Q: What does ωB97X-D3(BJ) give for the initial complex of TiHI₃ with BH₃ on the gas-phase ligand-exchange pathway to TiH₂I₂ + BH₂I (singlet)?
A: The Ti-I bond length (bond that breaks during the reaction) is 2.51 angstrom, the Ti-I MBO (bond broken on reaction) is 1.34, the B-H bond length (bond that breaks during the reaction) is 1.26 angstrom, the B-H MBO (bond broken on reaction) is 0.65, the titanium–hydrogen distance for the bond that the reaction forms is 1.92 angstrom and the Mayer bond order of the new Ti–H bond made by the reaction is 0.30.